Calculated properties

trigonal S [P3_221], biaxially strained by +4.5% in the (11-20) plane / evGW@r2SCAN / calculated energy gap: 4.1 eV [experiment: unstrained S (orthorhombic, Fddd): band gap = 2.6 eV]
hexagonal CdWN2 [P6_3/mmc], lattice fixed to that of ZnWN2 / r²SCAN / mean nearest-neighbour (NN) spacing: 2.111 Å / mean distance between the cadmium site and the 6 closest atoms: 2.236 Å